Computed values

We ran r2SCAN+rVV10 with HSE06 band edges on Fddd Sc2S3(001) on P-43m Cu3NbS4(110) and found that its E_v(Sc2S3) - E_v(Cu3NbS4) is -0.369 eV and its E_c(Sc2S3) - E_c(Cu3NbS4) is -1.02 eV. We ran r2SCAN+rVV10 on R-3m RbLuSe2(0001) on P63/mmc Mg3BN3(10-10) and found that its ideal work of separation (W_sep) is 0.214 J m-2, its shortest interatomic distance across the interface is 3.04 Å and its interface dipole (ID) is -0.879 eV. When Cmc21 MoP2(010) on Pnma Ca2SiO4(110) is calculated with r2SCAN+rVV10 with HSE06 band edges (remark: this method failed a lab check: a barrier's change between two metals on one substrate), the electron Schottky barrier is 4.99 eV and the hole Schottky barrier is 0.939 eV. When Cmc21 MoP2(111) on Pnma Sb2S3(100), fit 2 is calculated with r2SCAN+rVV10 with HSE06 band edges (remark: this method failed a lab check: a barrier's change between two metals on one substrate), the electron Schottky barrier is 0.558 eV and the hole Schottky barrier is 1.23 eV.